When Si2C (P2/m) is calculated with BLYP (remark: doubtful: it includes the strain energy of another functional's geometry), the formation energy is 0.23 eV/atom.

When Ca$_2$RhPd$_3$Ge$_4$ (P$\bar{4}$m2) is calculated with optB88-vdW, the formation energy is -0.61 eV/atom.

We ran DFT-PBEsol on a 2D form of PtSSe (Pm) (1L) (remark: doubtful: it includes the strain energy of another functional's geometry) and found that its formation energy is -0.39 eV/atom.

We ran DFT-PBEsol on ordered Rb$_{0.5}$K$_{2.5}$P (P3m1) and found that its formation energy is -0.22 eV/atom.

We ran rev-vdW-DF2 on Sb3AsSe8 (Cm) and found that its formation energy is -0.18 eV/atom.

We ran DFT-PBEsol on HfZrPt$_2$GaBi (I$\bar{4}$) and found that its formation energy is -0.85 eV/atom.

We ran SOGGA on HfTiIr4Ga2 (Cmmm) and found that its formation energy is -0.81 eV/atom.

We ran hybrid DFT (HSE06) on TaNb$_5$Co$_7$ (R3m) and found that its formation energy is 0.22 eV/atom.

We ran DFT-PBEsol on Cd2Hg4SeS5 (P1) and found that its formation energy is -0.35 eV/atom.

When Ti$_2$NbRh$_3$ (P4/mmm) is calculated with r2SCAN+SOC (remark: doubtful: it includes the strain energy of another functional's geometry), the formation energy is -0.70 eV/atom.

We ran SevenNet-0 (machine-learned potential) on Na$_5$RuO$_4$ (C2/m) and found that its formation energy is -1.20 eV/atom.

We ran DFT-PBEsol on SnTe$_3$ (P4/nmm) and found that its formation energy is -0.12 eV/atom.

When RbCdInIBr$_5$ (P1) is calculated with hybrid DFT (HSE06), the formation energy is -1.20 eV/atom.

When Al5P4As (Cm) is calculated with MACE-MPA-0 (machine-learned potential), the formation energy is -0.60 eV/atom.

When ordered Ta$_{0.75}$Nb$_{1.25}$N$_3$ (Pm) is calculated with r2SCAN+SOC (remark: doubtful: it includes the strain energy of another functional's geometry), the formation energy is -1.17 eV/atom.

We ran DFT (LDA) on BaGa2Si2 (Cmcm) (remark: doubtful: it includes the strain energy of another functional's geometry) and found that its formation energy is -0.34 eV/atom.

When ordered GeS$_{0.4}$Se$_{0.4}$Te$_{0.2}$ (R3m) is calculated with r2SCAN+SOC (remark: doubtful: it includes the strain energy of another functional's geometry), the formation energy is -0.13 eV/atom.

When ordered Mn$_2$CoSi$_{0.25}$Ge$_{0.75}$ (P$\bar{4}$3m) is calculated with PET-OMat-S (machine-learned potential), the formation energy is -0.25 eV/atom.

When a sheet of PbMn2I6 (C2/m) (1 layer) is calculated with r2SCAN+D3(BJ), the formation energy is -0.99 eV/atom.

We ran DFT (r2SCAN) on Ba$_2$AgO$_3$ (Immm) and found that its formation energy is -2.04 eV/atom.

We ran r2SCAN+rVV10+SOC on a 2D form of Ca$_2$PbBr$_6$ (C2/m) (1L) (remark: doubtful: it includes the strain energy of another functional's geometry) and found that its formation energy is -1.99 eV/atom.

When Cs$_4$Ta$_3$BiO$_{12}$ (Im$\bar{3}$m) is calculated with DFT-PBEsol, the formation energy is -2.16 eV/atom.

When U$_4$B$_3$C$_5$ (Pmm2) is calculated with hybrid DFT (HSE06) (remark: doubtful: it includes the strain energy of another functional's geometry), the formation energy is -0.47 eV/atom.

When Au2GeSb (R-3m) is calculated with SevenNet-0 (machine-learned potential) (remark: doubtful: it relaxed to a cell whose proportions differ from the given one's by over 8%), the formation energy is 0.05 eV/atom.